InAlN2 in Pna21, (010) surface, 16.6 Å film / DFT (PBEsol) / surface formation energy: 1.88 J m-2
Cr2Ti3N5 in C2/m, (100) surface plane, d_slab = 12.8 Å / DFT (PBEsol) / surface formation energy: 2.70 J m-2
ferroelectric NbLiO3 in R3c, (11-20) surface plane, d_slab = 10.3 Å / PET-OMAD-S (machine-learned potential) / surface formation energy: 1.11 J m-2
low cristobalite (SiO2), (001) surface plane, d_slab = 7.1 Å / DFT-LDA / surface formation energy: 2.34 J m-2; vs experiment: SiO2 (phase not stated): mean surface energy = 0.287 J/m² (surface free energy in vacuo)
wurtzite-derived ZnSiN2, (100) surface plane, d_slab = 7.9 Å / PET-OMat-S (machine-learned potential) / surface formation energy: 1.81 J m-2
Ir2CeP2 in P4/nmm, (100) surface plane, d_slab = 4.1 Å / DFT (PBEsol) / surface formation energy: 1.57 J m-2
galena (PbS), (110) surface plane, d_slab = 12.7 Å / DFT-LDA (remark: doubtful: it includes the strain energy of another functional's geometry) / surface formation energy: 0.48 J m-2
NbSiAs in P4/nmm, (100) surface plane, d_slab = 6.9 Å / DFT (PBEsol) / surface formation energy: 2.12 J m-2
Ni2CoSi6 in I4/mmm, (100) surface plane, d_slab = 3.8 Å / DFT (r2SCAN) / surface formation energy: 1.64 J m-2
TiGeSi in Fdd2, (010) surface plane, d_slab = 10.7 Å / DFT (PBE) (remark: doubtful: it includes the strain energy of another functional's geometry) / surface formation energy: 1.67 J m-2
TaZrN in P4/nmm, (100) surface, 7.7 Å film / PET-OMAD-S (machine-learned potential) / surface formation energy: 2.26 J m-2
NiCo2SiGe in P-6m2, (11-20) surface, 5.7 Å film / DFT (PBE) / surface formation energy: 1.69 J m-2